{"formula": "As4S5", "sg": "#11", "case": "Bi_As center", "xc": "the study of a defect (r2SCAN+rVV10, against HSE06's band edges)", "defect's formation energy in mid-gap, under the growth that favours it [eV]": 0.48}
{"formula": "Cu2In2Te3S", "sg": "C2", "case": "interstitial Zn", "xc": "the study of a defect (r2SCAN+rVV10, against HSE06's band edges)", "defect's formation energy in mid-gap, under the growth that favours it [eV]": 2.35, "interstitial's formation energy in mid-gap, from its element [eV]": 1.46}
{"formula": "MgZnSn2As4 (magnesium zinc tin arsenide)", "sg": "#82", "case": "Zn_Sn center", "xc": "the study of a defect (r2SCAN+rVV10, against HSE06's band edges)", "defect's formation energy in mid-gap, under the growth that favours it [eV]": 1.39, "defect's formation energy in mid-gap on its cheapest site, under the growth that favours it [eV]": 1.39}
{"formula": "Ca2Bi10O17", "sg": "P1", "case": "interstitial Cl", "xc": "the study of a defect (r2SCAN+rVV10, against HSE06's band edges)", "defect's formation energy in mid-gap, under the growth that favours it [eV]": 1.50, "interstitial's formation energy in mid-gap, from its element [eV]": -0.40}